Calculated properties

Task: estimate the r2SCAN result for an O atom (bonded to 4 In and 1 Zn; 2.68 Å from the defect) at an O vacancy holding one H (charge -1; as H on metal; the missing O was bonded to 2 In and 1 Ga; nearest metals Ga at 1.7 Å, In at 1.8 Å, In at 2.2 Å, Ga at 3.3 Å and Zn at 3.5 Å) in amorphous InGaZnO4 generated with a cooling rate of 3 K/ps (remark: not checked against measurements; a learned potential made the glass; it may ionize in a larger cell; metals trap two of the electrons, and in HSE06 such forms are almost never as stable as charge +1; without the cell's charged background, about 0.2 eV higher per unit of positive charge; with the core hole its sign may differ).
Answer: initial-state contribution to the O 1s binding energy shift from the average over O atoms in the defect-free film -0.23 eV and change in the atom's initial-state O 1s binding energy on introducing the defect -0.30 eV